Calculated properties

With RPBE on rescaled rev-vdW-DF2 geometries, we obtain for B_Mo defect 1.2 Å beneath the Si-terminated hexagonal MoSi2(10-11) surface (relaxed B position: off-site) (remark: the same calculation in rev-vdW-DF2 missed its lab check on pure metals; a host atom moved far off its site; metastable, as the impurity lies lower away from the site) an energy change on replacing one molybdenum atom with boron drawn from gaseous BH3 less 3/2 H2, the removed atom going to solid molybdenum of 2.01 eV.